1. F-43m CdS(110) on P21 Te2O5(001): r2SCAN+rVV10 ideal work of separation 0.557 J m-2, shortest interfacial contact distance 2.20 angstrom, dipole-induced potential shift at the interface 0.240 eV
2. Nb₅Te₄ (110) with a Sn (110) overlayer, coincidence cell 2: r2SCAN+rVV10 ideal work of separation 0.885 J m-2, shortest interfacial contact distance 2.90 angstrom, work function difference (Sn minus Nb₅Te₄) 0.493 eV
3. Li₂AgSb (110) with a NaCl (110) overlayer, coincidence cell 2: r2SCAN+rVV10 ideal work of separation 0.383 J m-2, shortest interfacial contact distance 2.26 angstrom, dipole-induced potential shift at the interface -0.955 eV
4. P42/mnm SnO2(110) on P63mc GaN(10-10): r2SCAN+rVV10 ideal work of separation 1.39 J m-2, shortest interfacial contact distance 1.84 angstrom, dipole-induced potential shift at the interface 0.977 eV
5. hexagonal Si₃N₄ (10-10) with a Co₂FeAl (110) overlayer: r2SCAN+rVV10 (remark: this method failed a lab check: work of separation) ideal work of separation 2.71 J m-2
6. cubic CdSe (111)A with a GeSb₂Te₄ (0001) overlayer: r2SCAN+rVV10 ideal work of separation 0.362 J m-2, shortest interfacial contact distance 3.18 angstrom, dipole-induced potential shift at the interface -0.370 eV
7. Ru (0001) with a Bi₂Ir₂O₇ (111) overlayer: r2SCAN+rVV10 ideal work of separation 3.14 J m-2, shortest interfacial contact distance 2.05 angstrom, work function difference (Bi₂Ir₂O₇ minus Ru) -1.22 eV
8. LaSF (001) with a monoclinic MoO₂ (010) overlayer, coincidence cell 2: r2SCAN+rVV10 (remark: this method failed a lab check: work of separation) ideal work of separation 0.835 J m-2
9. Bi (01-12) with a Hf₃Te₂ (001) overlayer: r2SCAN+rVV10 ideal work of separation 0.391 J m-2, shortest interfacial contact distance 3.60 angstrom, work function difference (Hf₃Te₂ minus Bi) -0.0371 eV
10. P4/mbm YB4(100) on Imm2 Cu2GeTe3(101): r2SCAN+rVV10 ideal work of separation 2.03 J m-2, shortest interfacial contact distance 2.00 angstrom, work function difference (YB₄ minus Cu₂GeTe₃) -0.894 eV
11. P42/m PdS(101) on P42/mnm SnO2(100): r2SCAN+rVV10 ideal work of separation 0.826 J m-2, shortest interfacial contact distance 2.07 angstrom, dipole-induced potential shift at the interface -0.961 eV
12. P-4m2 Si3Ge(112) [diamond structure (110)] on Fm-3m CdF2(110): r2SCAN+rVV10 ideal work of separation 1.97 J m-2, shortest interfacial contact distance 1.67 angstrom, dipole-induced potential shift at the interface 1.36 eV